formula  system  method  remark  CBM depth below vacuum [eV]
WMoTe4  2D sheet, +2.4% in-plane biaxial strain  PBE+rVV10L  -  3.9
GeTaVS6  2D sheet, in-plane uniaxial ε = +1.5%, ⊥ shortest lattice translation  PBEsol  -  5.4
Sn2GeZnO4  2D sheet  r2SCAN  doubtful  2.3
gallium(II) sulfide  2D sheet, +3% in-plane biaxial strain  PBE0@PBE  -  3.7
molybdenum ditelluride  2D sheet  r2SCAN  -  3.9
CrCl3  sheet, +1% biaxial strain in its plane  PBEsol  -  4.8
magnesium bromide  2D sheet  r2SCAN  -  2.5
germanium monosulfide  2D sheet, in-plane uniaxial ε = -0.8%, ⊥ shortest lattice translation  HSE06@PBE  -  3.0
BaSnO2  2D sheet  PBEsol  doubtful  2.9
W2S3Se  sheet, +1% uniaxial strain in its plane, at right angles to a shortest lattice vector, other dimensions held  HSE06  doubtful  3.4
Ti2S3Se  2D sheet  PBEsol  -  5.9
WMoO6  2D sheet, -1.5% in-plane biaxial strain  PBE  doubtful  6.9
Re2Mo2S5Se3  2D sheet  PBE  doubtful  4.2
Sn3Se5S  sheet, +3% biaxial strain in its plane  revPBE  doubtful  5.3
Mg3Pb2SiCl18  sheet  PBEsol+D3(BJ)  -  6.3
Sb2STe2  sheet  LAK  doubtful  5.1